First-principles data

Crystal & Case & Method & Remark & E$_{vac}$ − E$_F$ [eV] \\
\hline
TiSSe & sheet & GGA-PBEsol & - & 5.48 \\
CdCu$_3$O$_4$ & free-standing 2D crystal, at the lattice parameters of CdSn$_3$O$_4$ & GGA-PBEsol & doubtful & 5.51 \\
GeSc$_2$Se$_2$Te$_2$ & free-standing 2D crystal & GGA-PBEsol & doubtful & 5.58 \\
S$_7$SeTi$_4$ & free-standing 2D crystal & r²SCAN & - & 5.75 \\
SiTeTi & free-standing 2D crystal & GGA-PBEsol & - & 4.79 \\
TaS$_2$ (tantalum disulfide) & free-standing 2D crystal & GGA-PBE & - & 5.08 \\
Nb$_3$S$_4$Se$_4$W & free-standing 2D crystal, in-plane uniaxial ε = +1%, ⊥ shortest lattice translation & DFT-LDA & doubtful & 5.80 \\
MoReSe$_4$ & free-standing 2D crystal & PW91 & - & 4.34 \\
NbS$_2$ (niobium disulfide) & free-standing 2D crystal, at the lattice parameters of NbSe$_2$ & GGA-PBEsol & - & 5.36 \\
S$_2$Se$_2$SnTi & free-standing 2D crystal & GGA-PBE & doubtful & 5.80 \\
Fe$_2$SSe & free-standing 2D crystal, uniaxially strained by +1.5% along a shortest lattice vector & GGA-PBE & doubtful: the k-mesh, or the interpolation on it, may be too coarse & 4.54 \\
GeSnTe$_4$ & free-standing 2D crystal & r²SCAN & - & 5.06 \\